First-principles data

We ran GGA-PBE on a neutral N vacancy (site 7 of 8) in SnGe5N8 in Pm (28-atom cell) (remark: doubtful) and found that its total spin moment per cell is 0.333 μ_B and its largest atomic spin magnetic moment is 0.105 μ_B.
We ran GGA-PBE on an aluminum dopant on a tin site (Al_Sn) (site 2 of 2) in Sn2SiGe3 in P3m1 (1 in 8) and found that its lattice parameter a is 4.204 Å, its lattice constant c is 10.44 Å, its mean distance between the dopant and its 4 nearest neighbours is 2.541 Å and its volume change per atom is -2.017 %.
We ran GGA-PBEsol on the (100) surface of CoNiCu in I4mm (4.9 Å film) and found that its net magnetization is 0.79 μB per atom.
When a niobium dopant on a hafnium site (Nb_Hf) (site 3 of 4) in Hf4S2Se3Te3 in P3m1 (1 in 12) is calculated with GGA-PBE (remark: doubtful), the density of states within about 0.4 eV of the Fermi energy is 0.219 states/eV per atom.